gas-phase reaction As(OtBu)3 → As(OtBu)2 + OtBu
functional: PBE0-D3(BJ)
As-O distance to the leaving ligand in the reactant: 1.798 Å
total Wiberg-Mayer bond order to the leaving ligand: 0.77
relaxed force constant of the bond that breaks: 299 N/m
Bader charge on the leaving ligand in the reactant: -0.61 e
electronic dissociation energy to unrelaxed fragments: 328 kJ/mol